First-principles data

NH2/NH-terminated β-Si3N4(0001) (6.0 NH2 nm⁻², 6.0 NH nm⁻²), reaction Mo(CO)6 → Mo(CO)5* + CO (neutral ligand's displacement), 1.50 nm² supercell by r2SCAN+rVV10 => TS distance between the Mo and N atoms that become bonded 3.19 Å, R(Mo-C) in the transition-state geometry, bond broken 2.92 Å, lower-bound estimate of the transition structure's imaginary frequency 107 cm-1